| crystal | symmetry | case | method | result |
|---|---|---|---|---|
| Cs3Au2I | Immm | -3% uniaxial strain along [001] | GGA-PBEsol | strain energy Es 0.998 meV/atom; uniaxial normal stress (compression negative) -0.213 GPa |
| Sc2TiZn | P4/mmm | - | MACE-MPA-0 (machine-learned potential) | frequency of the lowest Γ-point optical mode (negative values denote imaginary frequencies) 130.1 cm-1 |